DFT results

Mn1 Na2 Se4 Sn1 (space group I-4, no. 82) / vdW-DF-cx / total magnetic moment per atom: 0.00 μB/atom
LiCs$_2$NF$_6$ (space group Fm$\bar{3}$m, cubic), at 3 GPa / LDA / electron band mass: 1.75 mₑ
Mn$_3$Ge (space group Pm$\bar{3}$n, cubic), on the lattice of Mo3Ge / MACE-MPA-0 (machine-learned potential) / speed of sound (longitudinal, polycrystalline): 3.278 km s⁻¹ / speed of sound (shear waves, polycrystal): 2.448 km s⁻¹ / Debye temperature Θ$_D$ from the average sound velocity: 315.3 K
SnZrTe$_4$ (space group Cmc2$_1$, orthorhombic) / PET-OMat-S+D3(BJ) (machine-learned potential) / lowest optical-branch frequency at the BZ center (negative for an imaginary mode): 27.46 cm⁻¹
GaInB$_2$N$_4$ (space group I$\bar{4}$2m, tetragonal) / HSE06 / average volume per atom: 9.1 Å³ per atom
URhIn (space group P-62m), +1.5% biaxial strain in the (0001) plane / MS0 / total magnetic moment per atom: 0.61 μB/atom
BiLi$_2$TlCl$_6$ (space group R$\bar{3}$, rhombohedral) / DD-r2SCANH / calculated bandgap: 5.37 eV
Al$_3$BNP$_3$ (space group Cm, monoclinic), +2% biaxial strain in the (010) plane / revM06 / calculated minimum direct band gap: 2.114 eV / median optical transition energy: 7.260 eV
Cu$_3$V (space group P6$_3$/mmc, hexagonal) / r²SCAN / total magnetic moment per atom: 0.00 μB/atom
Zn$_3$Ni$_2$MgSi$_2$ (space group P3m1, trigonal) / PET-OMat-S (machine-learned potential) / single-crystal elastic constant C44: 46.33 GPa / VRH Poisson's ratio: 0.269 / speed of sound (longitudinal, polycrystalline): 5.547 km s⁻¹ / speed of sound (shear waves, polycrystal): 3.118 km s⁻¹ / Debye temperature Θ$_D$ from the average sound velocity: 427.6 K
Fr$_3$HCl$_2$ (space group P$\bar{3}$m1, trigonal) / r2SCAN+SOC / E$_{form}$: -1.51 eV per atom
PbSnPd$_4$YMg (space group C2/m, monoclinic), at 5 GPa / r²SCAN / average DOS within approximately ±0.4 eV of the Fermi level: 0.393 states/eV per atom
Al$_5$ZrC$_4$ (space group P3m1, trigonal) / r²SCAN / E$_{form}$: 0.00 eV per atom
NbWSeTe$_3$ (space group P3m1, trigonal) / vdW-DF-cx / calculated bandgap: 0.00 eV
LaOBr (lanthanum oxybromide) (space group P4/nmm, tetragonal), on the lattice of YOBr / TASK / electron band mass: 0.78 mₑ
Al₄InGaP₄As₂ (space group No. 8), +4.5% axial strain in the [001] direction / r²SCAN / largest Al–ligand distance in the first coordination shell: 2.531 Å / mean strain normal to the load axis: -1.033 %